Relaxed structures from a DFT study of interstitial F at the Ga core of the 30° Shockley partial in GaSb (F-43m)

They can include metastable forms and reference structures, such as a clean host or a free molecule. Learned potentials proposed many of the starting structures, and made any amorphous part.

The defect in the dipole's cell (FGa288Sb288, charge +1), relaxed in r2SCAN:
577
Lattice="23.1983 -21.2788 1.0439 21.9976 21.2788 -0.9209 0 0 17.3492" pbc="T T T"
Sb 13.517 10.176 -0.386
Ga 31.076 11.063 -0.306
Sb 18.605 6.636 -0.196
Sb 26.129 6.624 -0.161
Ga 21.114 7.512 -0.161
Ga 28.622 7.509 -0.222
Sb 21.086 10.166 -0.176
Sb 28.591 10.158 -0.225
Ga 16.043 11.048 -0.248
Ga 23.592 11.047 -0.17
Sb 16.071 13.713 -0.221
Ga 26.092 14.588 -0.163
Sb 23.707 3.084 -0.076
Ga 18.672 3.983 -0.124
Ga 26.197 3.973 -0.105
Sb 23.593 13.703 -0.132
Ga 18.593 14.594 -0.142
Sb 26.12 17.244 -0.084
Sb 18.657 17.254 -0.053
Ga 21.181 18.154 -0.026
Ga 16.461 0.449 0.06
Ga 23.832 0.433 0.058
Sb 14.019 -0.483 0.151
Ga 14.037 -3.145 0.305
Ga 29.061 -3.1 0.262
Sb 31.692 -7.51 0.433
Sb 34.227 -3.896 0.422
Ga 11.61 -6.827 0.502
Ga 34.213 -6.584 0.534
Sb 11.628 -4.214 0.51
Sb 9.08 -7.584 0.645
Ga 6.608 -3.129 0.773
Ga 36.78 -3.099 0.902
Sb 6.65 -0.452 0.933
Ga 4.214 0.48 1.045
Sb 44.585 -0.457 1.188
Sb 37.056 -0.447 1.319
Ga 42.108 0.45 1.255
Sb 4.568 3.121 1.305
Ga 7.124 3.986 1.375
Sb 7.18 6.648 1.479
Ga 37.356 4.081 1.585
Sb 37.365 6.714 1.645
Ga 9.717 7.495 1.693
Sb 12.361 3.043 1.831
Sb 34.844 3.312 1.754
Ga 32.365 7.558 1.81
Sb 32.345 10.198 1.835
Ga 12.255 11.088 1.756
Ga 14.867 3.974 1.949
Sb 14.812 6.633 1.863
Sb 29.887 6.64 1.939
Sb 17.312 10.173 1.934
Sb 10.368 -0.675 2.005
Ga 34.781 0.711 1.963
Ga 29.938 3.988 1.99
Sb 22.373 6.625 2.016
Ga 17.33 7.514 1.957
Ga 24.873 7.506 2.007
Sb 24.842 10.158 1.995
Ga 27.339 11.038 1.952
Ga 19.827 11.051 1.99
Sb 19.841 13.71 2.028
Sb 27.332 13.689 1.985
Ga 22.351 14.595 2.047
Sb 32.474 -0.481 2.08
Sb 19.942 3.091 2.068
Sb 27.461 3.087 2.067
Ga 22.443 3.972 2.079
Sb 22.402 17.252 2.134
Ga 24.909 18.151 2.112
Sb 25.137 -0.454 2.219
Ga 20.096 0.443 2.243
Ga 27.63 0.435 2.179
Ga 22.77 -17.264 2.348
Sb 17.61 -0.45 2.289
Ga 12.736 0.436 2.263
Sb 20.262 -18.164 2.38
Sb 22.835 -14.609 2.428
Ga 25.347 -13.726 2.44
Ga 22.833 -6.639 2.441
Sb 22.772 -3.986 2.372
Ga 17.755 -3.103 2.396
Ga 25.274 -3.106 2.377
Ga 17.862 -13.696 2.487
Sb 25.37 -11.068 2.472
Sb 17.858 -11.05 2.517
Ga 20.357 -10.171 2.471
Ga 27.885 -10.191 2.52
Sb 20.332 -7.52 2.456
Sb 27.876 -7.531 2.494
Ga 15.316 -6.661 2.536
Sb 15.274 -4.008 2.482
Sb 30.348 -3.991 2.478
Ga 32.867 -3.096 2.525
Ga 30.393 -6.653 2.576
Ga 10.337 -3.263 2.615
Sb 32.941 -11.103 2.687
Ga 12.851 -10.219 2.661
Sb 12.836 -7.578 2.694
Sb 35.475 -7.509 2.744
Ga 7.825 -6.712 2.827
Sb 7.842 -4.07 2.887
Ga 38.009 -6.668 2.983
Ga 8.111 0.452 2.993
Sb 38.062 -4.002 3.07
Ga 40.606 -3.122 3.166
Sb 3.051 -0.46 3.218
Ga 0.58 0.456 3.283
Sb 40.83 -0.458 3.4
Ga 38.361 0.452 3.514
Sb 8.434 3.067 3.529
Sb 38.523 3.123 3.731
Ga 36.119 7.555 3.844
F 34.844 0.715 3.917
Ga 11 3.881 3.924
Sb 10.996 6.571 3.894
Ga 33.617 4.107 3.982
Sb 33.608 6.733 3.98
Ga 13.515 7.496 4.006
Sb 13.518 10.175 3.952
Ga 31.092 11.059 4.021
Sb 18.599 6.628 4.142
Ga 28.631 7.518 4.113
Sb 28.598 10.168 4.11
Ga 16.04 11.055 4.09
Sb 16.061 13.722 4.123
Sb 16.152 3.089 4.161
Sb 31.19 3.102 4.158
Ga 18.666 3.973 4.216
Ga 26.202 3.973 4.23
Sb 26.139 6.626 4.171
Ga 21.109 7.508 4.176
Sb 21.087 10.165 4.16
Ga 23.593 11.049 4.166
Sb 23.604 13.706 4.202
Ga 18.584 14.596 4.197
Ga 26.108 14.594 4.171
Sb 26.157 17.253 4.248
Ga 31.327 0.444 4.294
Sb 23.713 3.087 4.257
Sb 18.638 17.256 4.291
Ga 21.159 18.153 4.315
Sb 21.393 -0.451 4.397
Sb 28.853 -0.456 4.392
Ga 16.294 0.445 4.428
Ga 23.877 0.436 4.374
Sb 24.001 -18.16 4.509
Ga 26.524 -17.261 4.525
Ga 21.51 -3.103 4.53
Sb 13.793 -0.477 4.544
Ga 19.027 -17.265 4.568
Sb 19.084 -14.607 4.642
Sb 26.596 -14.605 4.613
Ga 21.587 -13.721 4.605
Sb 21.601 -11.064 4.638
Ga 24.108 -10.182 4.637
Sb 24.091 -7.526 4.619
Ga 26.602 -6.651 4.648
Ga 19.077 -6.645 4.626
Sb 19.019 -3.993 4.562
Sb 26.547 -3.994 4.569
Ga 14.011 -3.126 4.645
Ga 29.055 -3.106 4.613
Ga 29.121 -13.728 4.68
Sb 29.156 -11.064 4.704
Ga 16.607 -10.182 4.699
Sb 16.583 -7.534 4.689
Sb 14.119 -11.09 4.794
Ga 31.682 -10.187 4.828
Sb 31.694 -7.509 4.773
Ga 11.548 -6.651 4.847
Sb 34.235 -3.89 4.781
Ga 34.216 -6.582 4.876
Sb 11.524 -3.981 4.861
Sb 9.073 -7.573 4.978
Ga 6.669 -3.143 5.103
Sb 6.916 -0.478 5.209
Ga 36.805 -3.119 5.252
Ga 4.417 0.453 5.335
Sb 44.501 -0.457 5.543
Ga 42.023 0.453 5.622
Sb 4.596 3.11 5.63
Sb 37.221 -0.495 5.729
Ga 7.139 3.979 5.693
Sb 7.192 6.643 5.803
Ga 34.916 0.704 5.867
Ga 37.369 4.089 5.943
Sb 37.372 6.72 6
Ga 9.724 7.494 6.023
Ga 12.255 11.09 6.093
Sb 12.322 3.024 6.188
Sb 34.871 3.302 6.154
Sb 14.799 6.616 6.206
Ga 32.357 7.567 6.173
Sb 32.343 10.205 6.178
Ga 14.848 3.95 6.294
Ga 29.93 3.99 6.322
Sb 22.376 6.625 6.35
Sb 29.881 6.642 6.277
Ga 17.32 7.504 6.293
Ga 24.876 7.504 6.339
Sb 17.309 10.165 6.268
Sb 24.841 10.156 6.33
Ga 19.826 11.046 6.324
Ga 27.338 11.033 6.29
Sb 27.326 13.683 6.328
Sb 19.948 3.091 6.402
Sb 27.453 3.087 6.407
Ga 22.447 3.972 6.414
Sb 19.845 13.705 6.358
Ga 22.355 14.594 6.377
Ga 24.918 18.158 6.433
Sb 32.625 -0.435 6.497
Ga 20.123 0.442 6.538
Ga 27.584 0.435 6.542
Sb 22.411 17.252 6.458
Sb 17.644 -0.455 6.559
Sb 25.104 -0.458 6.572
Sb 20.247 -18.163 6.722
Ga 22.759 -17.263 6.687
Sb 22.768 -3.988 6.714
Ga 17.757 -3.107 6.719
Ga 25.268 -3.109 6.717
Sb 22.828 -14.608 6.768
Ga 17.868 -13.693 6.829
Ga 25.34 -13.718 6.78
Sb 25.368 -11.062 6.81
Ga 20.358 -10.17 6.813
Sb 20.329 -7.519 6.8
Sb 27.881 -7.525 6.833
Ga 22.83 -6.641 6.782
Sb 15.277 -4.012 6.801
Sb 30.362 -3.977 6.819
Ga 12.57 0.42 6.763
Sb 17.859 -11.048 6.861
Ga 27.886 -10.185 6.861
Ga 15.321 -6.664 6.86
Ga 30.4 -6.642 6.915
Ga 32.883 -3.075 6.889
Sb 32.943 -11.104 7.023
Ga 12.85 -10.223 6.96
Sb 12.839 -7.584 6.957
Sb 35.473 -7.508 7.087
Ga 10.307 -3.259 7.139
Ga 7.819 -6.724 7.17
Ga 38.005 -6.666 7.336
Sb 7.818 -4.085 7.259
Sb 38.049 -4.001 7.444
Ga 40.594 -3.123 7.518
Sb 3.102 -0.451 7.475
Ga 7.941 0.479 7.496
Ga 0.625 0.458 7.556
Sb 10.292 -0.668 7.751
Sb 40.801 -0.46 7.804
Sb 8.396 3.089 7.885
Ga 38.333 0.481 7.97
Sb 38.529 3.143 8.096
Sb 10.986 6.578 8.236
Ga 36.11 7.58 8.19
Ga 10.979 3.893 8.273
Sb 33.613 6.713 8.326
Ga 13.51 7.497 8.344
Sb 13.518 10.175 8.289
Ga 33.609 4.075 8.359
Sb 28.592 10.157 8.448
Ga 16.044 11.045 8.427
Ga 31.076 11.063 8.356
Sb 16.171 3.086 8.496
Sb 31.166 3.126 8.501
Ga 18.672 3.982 8.548
Sb 18.606 6.635 8.476
Sb 26.129 6.624 8.51
Ga 21.115 7.511 8.511
Ga 28.622 7.508 8.455
Sb 21.086 10.166 8.496
Ga 23.592 11.047 8.502
Sb 16.074 13.709 8.457
Sb 23.593 13.703 8.539
Ga 18.597 14.59 8.53
Ga 26.093 14.588 8.509
Ga 31.336 0.481 8.627
Sb 23.707 3.084 8.597
Ga 26.198 3.972 8.572
Sb 18.662 17.248 8.619
Sb 26.121 17.244 8.587
Ga 21.185 18.152 8.646
Sb 21.343 -0.45 8.745
Sb 28.868 -0.454 8.711
Ga 16.462 0.449 8.733
Ga 23.833 0.432 8.723
Sb 24.011 -18.161 8.835
Ga 26.533 -17.264 8.849
Sb 14.019 -0.483 8.824
Ga 19.033 -17.26 8.917
Sb 26.601 -14.608 8.94
Ga 21.588 -13.719 8.947
Sb 19.004 -3.986 8.901
Sb 26.548 -3.991 8.906
Ga 21.497 -3.101 8.868
Sb 19.086 -14.604 8.986
Ga 29.128 -13.739 9.011
Sb 21.605 -11.064 8.977
Sb 29.157 -11.072 9.039
Ga 16.597 -10.178 9.039
Ga 24.111 -10.181 8.977
Sb 16.569 -7.528 9.031
Sb 24.095 -7.525 8.957
Ga 19.064 -6.64 8.966
Ga 26.604 -6.647 8.985
Ga 14.037 -3.145 8.978
Ga 29.056 -3.104 8.95
Sb 14.097 -11.053 9.134
Sb 31.69 -7.512 9.114
Sb 34.232 -3.895 9.132
Ga 31.681 -10.19 9.165
Ga 11.61 -6.827 9.174
Ga 34.21 -6.582 9.218
Sb 11.628 -4.214 9.183
Sb 9.079 -7.584 9.312
Ga 6.608 -3.129 9.445
Ga 36.779 -3.041 9.604
Sb 6.651 -0.452 9.603
Ga 4.215 0.481 9.714
Sb 44.61 -0.461 9.857
Ga 42.141 0.449 9.929
Sb 4.569 3.121 9.977
Ga 7.125 3.986 10.049
Sb 36.934 -0.391 10.074
Sb 7.181 6.647 10.153
Ga 37.322 4.067 10.299
Sb 37.358 6.702 10.334
Ga 9.718 7.495 10.367
Ga 12.257 11.087 10.431
Sb 12.361 3.043 10.506
Sb 34.836 3.234 10.512
Sb 14.813 6.632 10.538
Ga 32.346 7.593 10.492
Sb 32.336 10.225 10.508
Ga 14.868 3.973 10.623
Sb 29.881 6.643 10.617
Ga 17.331 7.511 10.631
Sb 17.314 10.169 10.608
Ga 27.339 11.04 10.625
Sb 10.367 -0.674 10.677
Sb 19.941 3.091 10.741
Sb 27.454 3.09 10.746
Ga 29.934 3.989 10.692
Sb 22.373 6.626 10.689
Ga 24.872 7.507 10.679
Sb 24.841 10.159 10.668
Ga 19.829 11.049 10.664
Sb 19.845 13.706 10.701
Sb 27.331 13.69 10.658
Ga 22.354 14.593 10.72
Sb 32.517 -0.439 10.828
Ga 22.441 3.973 10.752
Sb 22.406 17.25 10.807
Ga 24.912 18.15 10.785
Sb 25.114 -0.457 10.894
Ga 12.736 0.436 10.937
Ga 20.097 0.443 10.914
Ga 27.596 0.438 10.862
Ga 22.775 -17.263 11.022
Sb 22.767 -3.988 11.046
Sb 17.611 -0.449 10.962
Sb 20.273 -18.165 11.056
Sb 22.838 -14.609 11.103
Ga 25.349 -13.725 11.115
Sb 25.37 -11.067 11.148
Ga 20.354 -10.174 11.147
Sb 20.329 -7.522 11.131
Ga 22.83 -6.641 11.116
Ga 17.755 -3.102 11.07
Ga 25.267 -3.108 11.053
Ga 17.854 -13.701 11.169
Sb 17.855 -11.053 11.195
Ga 27.885 -10.19 11.195
Sb 27.875 -7.531 11.17
Ga 15.316 -6.657 11.21
Sb 15.274 -4.005 11.156
Sb 30.347 -3.985 11.159
Ga 32.854 -3.061 11.216
Ga 12.849 -10.211 11.338
Ga 30.39 -6.646 11.254
Ga 10.337 -3.263 11.288
Ga 34.806 0.716 11.331
Sb 32.942 -11.104 11.362
Sb 12.835 -7.572 11.369
Sb 35.479 -7.511 11.42
Ga 7.824 -6.711 11.497
Sb 7.841 -4.07 11.558
Ga 38.012 -6.662 11.655
Sb 38.071 -3.999 11.741
Ga 8.109 0.451 11.667
Ga 40.619 -3.129 11.838
Sb 3.063 -0.462 11.89
Ga 0.596 0.456 11.956
Sb 40.892 -0.473 12.069
Ga 38.427 0.398 12.164
Sb 8.433 3.066 12.204
Sb 38.546 3.088 12.403
Ga 36.111 7.569 12.519
Ga 11 3.88 12.598
Sb 10.996 6.57 12.569
Sb 13.519 10.172 12.626
Ga 33.621 4.183 12.664
Sb 33.588 6.789 12.656
Ga 13.516 7.494 12.68
Ga 31.084 11.075 12.697
Sb 16.152 3.089 12.836
Sb 31.207 3.097 12.835
Sb 18.6 6.628 12.817
Sb 26.134 6.63 12.847
Ga 28.624 7.525 12.788
Sb 21.087 10.165 12.835
Sb 28.594 10.175 12.785
Ga 23.594 11.049 12.842
Ga 16.042 11.051 12.763
Sb 16.066 13.717 12.791
Ga 26.108 14.594 12.847
Sb 23.707 3.088 12.932
Ga 18.666 3.973 12.891
Ga 26.194 3.977 12.906
Ga 21.11 7.508 12.852
Sb 23.604 13.706 12.878
Ga 18.589 14.59 12.872
Sb 26.157 17.253 12.924
Ga 31.27 0.417 12.995
Sb 18.647 17.248 12.964
Ga 21.166 18.149 12.989
Sb 21.384 -0.451 13.073
Sb 28.802 -0.455 13.071
Ga 16.296 0.445 13.102
Ga 23.863 0.438 13.051
Sb 24.007 -18.16 13.182
Ga 19.029 -17.266 13.241
Ga 26.528 -17.261 13.199
Sb 19.018 -3.991 13.237
Sb 26.539 -3.997 13.244
Ga 21.508 -3.103 13.205
Sb 13.794 -0.476 13.219
Sb 19.088 -14.61 13.316
Sb 26.599 -14.605 13.288
Ga 21.589 -13.721 13.28
Sb 21.601 -11.065 13.313
Ga 24.108 -10.183 13.312
Sb 24.088 -7.528 13.294
Ga 26.598 -6.652 13.323
Ga 19.077 -6.643 13.301
Ga 14.011 -3.124 13.32
Ga 29.043 -3.101 13.287
Ga 29.123 -13.727 13.355
Sb 29.158 -11.063 13.378
Ga 16.607 -10.176 13.374
Sb 16.584 -7.529 13.364
Sb 31.698 -7.507 13.446
Sb 34.248 -3.886 13.445
Sb 14.121 -11.079 13.469
Ga 31.683 -10.185 13.502
Ga 11.547 -6.646 13.522
Ga 34.218 -6.574 13.546
Sb 11.523 -3.977 13.536
Sb 9.069 -7.561 13.653
Ga 6.669 -3.146 13.778
Ga 36.819 -3.087 13.91
Sb 6.917 -0.479 13.886
Ga 34.898 0.709 13.85
Ga 4.417 0.452 14.014
Sb 44.529 -0.461 14.217
Sb 37.184 -0.464 14.34
Ga 42.061 0.452 14.287
Sb 4.596 3.109 14.307
Ga 7.139 3.978 14.368
Sb 7.192 6.643 14.478
Ga 37.349 4.073 14.581
Sb 34.879 3.211 14.742
Sb 37.369 6.707 14.661
Ga 9.725 7.494 14.698
Ga 32.339 7.602 14.843
Ga 12.257 11.089 14.765
Sb 12.322 3.024 14.863
Sb 14.8 6.616 14.881
Sb 29.875 6.648 14.949
Sb 17.309 10.165 14.943
Sb 32.335 10.231 14.856
Ga 14.848 3.95 14.969
Ga 29.927 3.994 14.973
Sb 22.375 6.625 15.027
Ga 17.321 7.504 14.969
Ga 24.875 7.505 15.016
Sb 24.84 10.157 15.007
Ga 19.826 11.045 15.001
Ga 27.337 11.036 14.967
Sb 19.845 13.704 15.036
Sb 27.325 13.684 15.005
Sb 32.745 -0.379 15.089
Sb 19.947 3.091 15.079
Sb 27.449 3.092 15.079
Ga 22.445 3.973 15.091
Ga 22.356 14.594 15.054
Sb 22.411 17.252 15.136
Ga 24.918 18.157 15.111
Sb 17.643 -0.454 15.236
Ga 20.122 0.443 15.218
Ga 27.553 0.439 15.215
Sb 25.083 -0.459 15.25
Sb 20.259 -18.163 15.391
Ga 22.766 -17.261 15.361
Sb 22.833 -14.606 15.441
Sb 22.765 -3.99 15.389
Ga 17.757 -3.106 15.395
Ga 25.264 -3.109 15.391
Ga 12.57 0.42 15.438
Ga 17.862 -13.698 15.497
Ga 25.343 -13.716 15.454
Sb 17.858 -11.051 15.534
Sb 25.372 -11.059 15.484
Ga 20.356 -10.172 15.487
Ga 27.889 -10.181 15.534
Sb 20.328 -7.521 15.474
Sb 27.887 -7.519 15.505
Ga 15.322 -6.661 15.535
Ga 22.828 -6.643 15.457
Sb 15.277 -4.009 15.476
Sb 30.373 -3.962 15.483
Ga 32.883 -3.017 15.52
Ga 12.849 -10.215 15.634
Sb 12.839 -7.577 15.632
Ga 30.405 -6.629 15.584
Sb 32.944 -11.104 15.696
Sb 35.476 -7.51 15.754
Ga 10.307 -3.259 15.816
Ga 7.818 -6.723 15.851
Sb 7.818 -4.085 15.937
Ga 38.008 -6.668 15.999
Sb 38.06 -4.005 16.09
Ga 40.602 -3.124 16.185
Sb 3.102 -0.451 16.157
Ga 0.624 0.457 16.241
Ga 7.94 0.478 16.173
Sb 10.292 -0.668 16.428
Sb 40.815 -0.461 16.446
Ga 38.352 0.482 16.542
Sb 8.395 3.089 16.561
Sb 38.532 3.14 16.733
Ga 36.112 7.58 16.845
Ga 10.978 3.893 16.948
Ga 33.615 4.071 16.92
Sb 10.986 6.579 16.911
Sb 33.615 6.71 16.962
Ga 13.51 7.498 17.019
Sb 31.172 3.127 17.149
Ga 31.351 0.48 17.194
Sb 16.17 3.086 17.172
Sb 21.342 -0.45 17.426
Sb 28.878 -0.451 17.353
Sb 24.011 -18.161 17.513
Ga 26.533 -17.264 17.525
Ga 21.498 -3.101 17.544
Ga 19.036 -17.26 17.58
Sb 26.602 -14.608 17.615
Ga 21.589 -13.719 17.619
Sb 21.606 -11.063 17.65
Sb 24.097 -7.524 17.63
Ga 19.064 -6.64 17.64
Sb 19.004 -3.986 17.576
Sb 26.552 -3.989 17.578
Sb 19.087 -14.605 17.653
Ga 29.128 -13.739 17.685
Sb 29.158 -11.071 17.713
Ga 16.597 -10.178 17.71
Ga 24.112 -10.18 17.651
Sb 16.569 -7.528 17.704
Ga 26.607 -6.646 17.657
Sb 14.098 -11.054 17.804
Ga 31.682 -10.189 17.837
